Simulation summary

PBEsol predicts that the (110) surface of VCr in Imma (9.4 Å film) has a γ<sub>surf</sub> of 3.5 J/m2.
r2SCAN gives a (0 0 1) slab of Na<sub>2</sub>AgCl<sub>3</sub> in I4/mmm, tetragonal (slab thickness = 8.3 Å) a γ<sub>surf</sub> of 0.2 J/m2.
r2SCAN gives a (0 1 0) slab of Ni<sub>3</sub>AgSn<sub>3</sub> in Cm, monoclinic (slab thickness = 10.2 Å) a γ<sub>surf</sub> of 1.1 J/m2.
r2SCAN+SOC predicts that a (0 1 0) slab of Y<sub>5</sub>CS<sub>5</sub> in C2/m, monoclinic (slab thickness = 8.1 Å) has a γ<sub>surf</sub> of 0.7 J/m2.
r2SCAN predicts that the (100) surface of Pd5Au in C2/m (9.0 Å film) has a γ<sub>surf</sub> of 1.4 J/m2.
PET-OMat-S (machine-learned potential) predicts that a (1 1 0) slab of Zr<sub>4</sub>CoAg in P4/mmm, tetragonal (slab thickness = 4.5 Å) has a γ<sub>surf</sub> of 1.4 J/m2.
HSE06 gives a (0 1 0) slab of AgOF in C2/m, monoclinic (slab thickness = 9.6 Å) (remark: doubtful: it includes the strain energy of another functional's geometry) a γ<sub>surf</sub> of 0.0 J/m2.
LDA predicts that a (11-20) slab of lithium sulphide in P6<sub>3</sub>/mmc, hexagonal (slab thickness = 5.8 Å) (remark: doubtful: it includes the strain energy of another functional's geometry) has a γ<sub>surf</sub> of 0.6 J/m2.
r2SCAN predicts that a (11-20) slab of TaCrB<sub>4</sub> in P6/mmm, hexagonal (slab thickness = 9.2 Å) (remark: doubtful: it includes the strain energy of another functional's geometry) has a γ<sub>surf</sub> of 3.0 J/m2.
HSE06 predicts that a (1 1 0) slab of Rb<sub>2</sub>IrO<sub>2</sub>F<sub>4</sub> in C2/m, monoclinic (slab thickness = 10.3 Å) has a γ<sub>surf</sub> of 0.2 J/m2.
PBEsol gives the (010) surface of Hf3WC4 in C2/m (8.0 Å film) a γ<sub>surf</sub> of 3.4 J/m2.
HSE06 gives a (1 0 1) slab of SrZn<sub>2</sub>P<sub>2</sub> in I4/mmm, tetragonal (slab thickness = 11.2 Å) a γ<sub>surf</sub> of 0.6 J/m2.
PBEsol predicts that a (1 1 0) slab of Ba<sub>4</sub>Mg<sub>3</sub>Ag in P4/mmm, tetragonal (slab thickness = 14.8 Å) has a γ<sub>surf</sub> of 0.5 J/m2.
rev-vdW-DF2 gives a (1 0 0) slab of InCu<sub>3</sub>Au<sub>4</sub>Sn<sub>4</sub> in C2/m, monoclinic (slab thickness = 6.6 Å) (remark: doubtful: it includes the strain energy of another functional's geometry) a γ<sub>surf</sub> of 0.7 J/m2.
vdW-DF3-opt1 predicts that a (1 1 0) slab of Ti<sub>8</sub>Nb in I4/mmm, tetragonal (slab thickness = 18.4 Å) (remark: doubtful: it includes the strain energy of another functional's geometry) has a γ<sub>surf</sub> of 1.9 J/m2.
r2SCAN+rVV10 predicts that a (11-20) slab of FePt<sub>2</sub>Ni<sub>2</sub> in R3m, rhombohedral (slab thickness = 8.0 Å) (remark: doubtful: it includes the strain energy of another functional's geometry) has a γ<sub>surf</sub> of 2.5 J/m2.